First-principles data

We ran RPBE on Cu(111) with a 1 ML pseudomorphic Ru cap (remark: the added element's arrangement is assumed) and found that its vacuum work function is 5.30 eV.
When the reaction InMe3 → InMe2* + Me* (InMe3 = trimethylindium) on OH-terminated amorphous HfO₂ (6.7 OH nm⁻²) (1.19 nm² cell) is calculated with HSE06-D3(BJ)//r2SCAN+rVV10 (remark: r2SCAN+rVV10 missed its lab check on barriers; one patch of a glass that a learned potential made; the saddle may be that of another motion), the E_a from the adsorbed state is 0.46 eV and the E_TS relative to the separated reactants is -0.91 eV.
We ran r2SCAN on HSE06 geometries on Cr on Al's site in alpha-Al2O3 in R-3c (charge 0, spin 3/2, about C3 symmetry, nucleus: Al with 6 O at 1.84 to 1.98 Å, 3.26 Å from the atom with the most spin, mean of 3 alike) and found that its ²⁷Al quadrupolar coupling constant is 2.09 MHz and its atomic spin population (Voronoi partitioning) is 0.003 electrons.
When dissociative electron attachment to gas-phase SiH₂F yielding F⁻ and SiH₂ is calculated with ωB97M-V//ωB97X-D3(BJ) (remark: not checked against measurements), the thermochemical threshold at 0 K is 1.92 eV.
We ran scalar-relativistic r2SCAN on a pair of neutral Sr and Cs atoms in vacuum (lowest electronic state found, spin-unrestricted) and found that its difference between the numbers of majority- and minority-spin electrons at 2.4 Å is 1, its difference between the numbers of majority- and minority-spin electrons at 2.6 Å is 1, its difference between the numbers of majority- and minority-spin electrons at 2.8 Å is 1, its difference between the numbers of majority- and minority-spin electrons at 3 Å is 1, its difference between the numbers of majority- and minority-spin electrons at 3.25 Å is 1 and its difference between the numbers of majority- and minority-spin electrons at 3.5 Å is 1.
When gaseous Ir(MeCp)(C2H4)2 is calculated with PBE0-D3(BJ), the permanent electric dipole moment is 1.94 D, the orbital energy of the HOMO is -5.83 eV, the calculated energy difference between the LUMO and the HOMO is 5.65 eV, the E_ZPVE is 582.2 kJ mol⁻¹, the S⦵(298 K) is 451 J/(mol K) and the harmonic vibrational frequency of the most intense IR band is 3112 cm-1.
When a single Cu-for-Si substitution 3.1 Å beneath the terminating Ni layer of δ-Ni₂Si(100) (axes b < a < c) is calculated with r2SCAN+rVV10 on rescaled rev-vdW-DF2 geometries (remark: the same calculation in rev-vdW-DF2 missed its lab check on pure metals; the clean slab may be magnetic), the substitution energy E_sub (Cu on the Si site, elemental solid reference states) is 2.02 eV.
When the fragmentation of an isolated Sn(SiH₃)₄ molecule into Sn(SiH₃)₃⁻ and SiH₃ upon electron attachment is calculated with PBE0-D3(BJ)//ωB97X-D3(BJ) (remark: not checked against measurements), the thermochemical threshold at 0 K is 0.13 eV.
When gaseous W(iPr)F5 is calculated with PBE0-D3(BJ), the permanent electric dipole moment is 3.04 D, the orbital energy of the HOMO is -8.58 eV, the calculated energy difference between the LUMO and the HOMO is 4.87 eV, the E_ZPVE is 277.6 kJ mol⁻¹, the S⦵(298 K) is 449 J/(mol K) and the harmonic vibrational frequency of the most intense IR band is 684 cm-1.
We ran transition-state theory on rev-vdW-DF2//r2SCAN+rVV10 on the reaction N-H* + Hf(MeCp)2Me(OMe) → N-Hf(MeCp)2Me* + MeOH (Hf(MeCp)2Me(OMe) = methoxo(methyl)bis(methylcyclopentadienyl)hafnium) at a full inhibitor layer of acetylacetone (enol) (bound by Hacac + NH2* → C5H7O2* + NH3; 3.4 per nm²), less one molecule per cell, on a-Si₃N₄ with 4.3 NH₂/nm² and 4.3 NH/nm² (1.16 nm² cell, gas at 10 Pa) (remark: not checked against measurements; a higher saddle may lie on the way; a spectator ligand has slipped on or left its metal; its edge-sharing tetrahedra may be unusually reactive; one patch of a glass that a learned potential made; the slab has a lower form; with estimated vibrations) and found that its log10 of the rate constant from the adsorbed state in s⁻¹ at 250 °C is -23.0.
When Te-substituted 3C-SiC (F-43m, 0.926% of the C sublattice, dopant concentration 4.5×10²⁰ cm⁻³) (periodic array of neutral dopants, at the undoped r2SCAN lattice, no spin-orbit coupling) is calculated with r2SCAN meta-GGA (remark: not checked against measurements), the impurity potential seen by electrons 0.00 eV from E_C at a crystal momentum transfer of 1.44 Å⁻¹ (rms matrix element × V_cell) is 240 eV Å³.
When ruthenium metal in P6₃/mmc, hexagonal (under a constant hydrostatic pressure of 8 GPa) is calculated with RPBE, the lattice parameter a is 2.711 angstrom and the lattice parameter c is 4.278 angstrom.